DFT results

We ran DFT (r2SCAN) on a F–B defect pair (F_C–B_Si) in 4H-SiC (lowest formation energy configuration for each q) (remark: not checked against measurements) and found that its P_min (q = +2, EF at VBM), lowest principal value of the elastic dipole tensor Pij (P > 0 for expansion) is -10.7 eV, its intermediate principal value of the elastic dipole tensor (positive = expansive) for charge state +2, Fermi level at the VBM is -5.5 eV and its most positive principal value of the elastic dipole tensor for charge state +2, Fermi level pinned at the VBM (positive for an expansive defect) is 6.6 eV.